DFT results

Formula & Space group & Theory & ΔE$_{RPA}$ (half-Heusler) [meV per atom] & abs(E$_{RPA}$ − E$_{RPA}$(half-Heusler)) [meV per atom] \\
\hline
NiRhAs (nickel rhodium arsenide) & P4/nmm & the RPA on a second structure type (on r2SCAN's orbitals) & 122 & 122 \\